DFT results

1. Ru-substituting Al at the [001] symmetric tilt Σ5 (210) grain boundary in CsCl-type RuAl, substituting on the most compressed Ru site, one antisite atom per 1.19 nm²: r²SCAN (remark: not checked against measurements) energy change on moving the solute from a substitutional site in bulk RuAl to the segregation site 0.58 eV